Simulation summary

Fe6InGe [P4/mmm], shear strain of +4.5% between the [110] and [001] directions by hybrid DFT (HSE06) (remark: doubtful: it relaxed to a cell whose proportions differ from the given one's by over 8%) -> density of states within about 0.2 eV of the Fermi level 0.420 states/eV per atom, spin polarisation near the Fermi level -49.73 %, largest spin moment on one atom 3.175 μB, energy relative to the unstrained cell 8.490 meV/atom, shear stress 4.350 GPa
Hf5Pt3 [P-4m2] by DFT (r2SCAN) -> density of states within about 0.2 eV of the Fermi level 0.647 states/eV per atom
Ta4Si3P [R-3m] by hybrid DFT (HSE06) -> density of states within about 0.2 eV of the Fermi level 0.266 states/eV per atom
Na2CuSnCl6 [R3], at p = 0.5 GPa by WC -> density of states within about 0.2 eV of the Fermi level 0.213 states/eV per atom
NiSn2 [I4/mcm] by BEEF-vdW -> density of states within about 0.2 eV of the Fermi level 0.459 states/eV per atom
Ru8Cu [I4/mmm] by r2SCAN+rVV10 -> density of states within about 0.2 eV of the Fermi level 0.847 states/eV per atom
Zr4Mo2C3 [P3m1] by DFT (r2SCAN) -> density of states within about 0.2 eV of the Fermi level 0.941 states/eV per atom
Ni2Se [Cmcm], -2% [001] uniaxial strain by optB88-vdW -> density of states within about 0.2 eV of the Fermi level 1.087 states/eV per atom